formula; system; method; remark; result
a shorted capacitor of polar (Pca21) Hf0.5Zr0.5O2 (001) between V-ended VN(111) electrodes; 8 cation planes thick, ordered alloy, rock-salt VN strained to fit the film, abrupt single-domain model, polarization counted from cubic fluorite, polarized from bottom to top, with one O moved from the film's outermost layer into the electrode at the bottom interface, one per 79 Å², neutral cell, planes counted from the interface that the polarization points away from; r²SCAN+rVV10; "not checked against measurements; an electrode reconstructed; the defect may be spread over several sites"; "density of states at the Fermi level in cation plane 7 0.0084 per eV per cation; density of states at the Fermi level in cation plane 8 0.15 per eV per cation"
polar Pca2_1 Hf0.5Zr0.5O2(001) slab between the (110) faces of two silver electrodes shorted together; 8 cation planes thick, ordered alloy, fcc Ag strained to fit the film, abrupt single-domain model, polarization counted from cubic fluorite, planes counted from the interface that the polarization points away from; r²SCAN+rVV10; "not checked against measurements; the electrode is strained by up to 6.8%; an electrode reconstructed"; "density of states at the Fermi level in cation plane 7 0.0013 per eV per cation; density of states at the Fermi level in cation plane 8 0.026 per eV per cation"
t-KNbO3(001) (space group P4mm) between Rh-terminated RhAl(001) electrodes in short circuit; 16 cation planes thick, ending in NbO2 below and KO above, CsCl-type RhAl strained to fit the film, abrupt single-domain model, polarized toward the top interface, reached by spontaneous reversal from the opposite polarity, planes counted from the interface that the polarization points away from; r²SCAN+rVV10; "not checked against measurements; the electrode is strained by up to 5.6%"; "density of states at the Fermi level in cation plane 7 0.0018 per eV per cation; density of states at the Fermi level in cation plane 8 4.6e-05 per eV per cation; density of states at the Fermi level in cation plane 9 0.0035 per eV per cation; density of states at the Fermi level in cation plane 10 8.9e-05 per eV per cation; density of states at the Fermi level in cation plane 11 0.0071 per eV per cation; density of states at the Fermi level in cation plane 12 0.00020 per eV per cation"
(001)-oriented polar orthorhombic Hf0.5Zr0.5O2 (space group Pca2_1) between short-circuited titanium-terminated TiN(111) electrodes; 8 cation planes thick, ordered alloy, rock-salt TiN strained to fit the film, abrupt single-domain model, polarization counted from cubic fluorite, with W in place of all the outermost cations and 1 O added for each outermost cation at its top interface, polarized away from the top interface, planes counted from the interface that the polarization points away from; r²SCAN+rVV10; "not checked against measurements; the film became distorted at an interface"; "density of states at the Fermi level in cation plane 7 0.035 per eV per cation; density of states at the Fermi level in cation plane 8 0.31 per eV per cation"
(001)-oriented polar orthorhombic ZrO2 (space group Pca2_1) between short-circuited titanium-terminated TiN(111) electrodes; 8 cation planes thick, rock-salt TiN strained to fit the film, abrupt single-domain model, polarization counted from cubic fluorite, with 1/2 O removed for each outermost cation at its top interface, polarized away from the top interface, planes counted from the interface that the polarization points away from; r²SCAN+rVV10; not checked against measurements; "density of states at the Fermi level in cation plane 7 0.095 per eV per cation; density of states at the Fermi level in cation plane 8 0.25 per eV per cation"
a shorted capacitor of polar (Pca21) Hf0.5Zr0.5O2 (001) between N-ended ZrN(111) electrodes; 8 cation planes thick, ordered alloy, rock-salt ZrN strained to fit the film, abrupt single-domain model, polarization counted from cubic fluorite, planes counted from the interface that the polarization points away from; r²SCAN+rVV10; "not checked against measurements; the electrode is strained by up to 6.7%; an electrode reconstructed"; "density of states at the Fermi level in cation plane 7 0.00081 per eV per cation; density of states at the Fermi level in cation plane 8 0.013 per eV per cation"
t-PbZr0.5Ti0.5O3(001) (space group P4mm) between TiC(001) electrodes in short circuit; 17 cation planes thick, ending in (Zr,Ti)O2, ordered alloy, rock-salt TiC strained to fit the film, abrupt single-domain model, planes counted from the interface that the polarization points away from; r²SCAN+rVV10; "not checked against measurements; the electrode is strained by up to 7.7%"; "density of states at the Fermi level in cation plane 7 3.5e-07 per eV per cation; density of states at the Fermi level in cation plane 8 1.5e-07 per eV per cation; density of states at the Fermi level in cation plane 9 3.2e-06 per eV per cation; density of states at the Fermi level in cation plane 10 4.5e-06 per eV per cation; density of states at the Fermi level in cation plane 11 6.7e-05 per eV per cation; density of states at the Fermi level in cation plane 12 0.00015 per eV per cation"
short-circuited metal-ferroelectric-metal capacitor with (001)-oriented Pca21 ZrO2 and CoAl(110) electrodes; 8 cation planes thick, CsCl-type CoAl strained to fit the film, abrupt single-domain model, polarization counted from cubic fluorite, polarized from bottom to top, with one O moved from the film's outermost layer into the electrode at the bottom interface, one per 80 Å², neutral cell, planes counted from the interface that the polarization points away from; r²SCAN+rVV10; "not checked against measurements; the electrode is strained by up to 6.5%"; "density of states at the Fermi level in cation plane 7 0.0039 per eV per cation; density of states at the Fermi level in cation plane 8 0.066 per eV per cation"